{"formula": "α-Al2O3", "sg": "R-3c", "case": "C on Al's site next to Hf on Al's site, charge +1, spin 1/2, about C3 symmetry, nucleus: Al with 6 O at 1.77 to 2.21 Å, 3.0 Å from the atom with the most spin, mean of 3 alike", "xc": "HSE06", "remark": "this charge is never the stable one; the isotropic part lacks core polarization", "isotropic ²⁷Al hyperfine coupling a [MHz]": 6.32, "axial ²⁷Al hyperfine coupling b (A∥ = a + 2b) [MHz]": 1.12}
{"formula": "w-AlN", "case": "defect pair of a vacant aluminum site and yttrium on the aluminum site, charge 0, spin 3/2, about Cs symmetry, nucleus: Al with 4 N at 1.87 to 1.88 Å, 1.88 Å from the atom with the most spin, mean of 2 alike", "xc": "HSE06", "remark": "the isotropic part lacks core polarization", "isotropic ²⁷Al hyperfine coupling a [MHz]": -9.47, "axial ²⁷Al hyperfine coupling b (A∥ = a + 2b) [MHz]": 0.39}